| compound | symmetry | method | bulk modulus K [GPa] |
|---|---|---|---|
| Mg$_{2}$BeTe$_{3}$ | No. 9 | MACE-MPA-0 (machine-learned potential) | 49 |
| Zr$_{3}$Se$_{2}$SH$_{3}$Cl$_{3}$ | No. 8 | MACE-MPA-0+D3(BJ) (machine-learned potential) | 47 |
| Ta$_{2}$CdCl$_{6}$ | No. 12 | rVV10 | 25 |
| YSc$_{2}$InN$_{4}$ | No. 139 | PBEsol | 189 |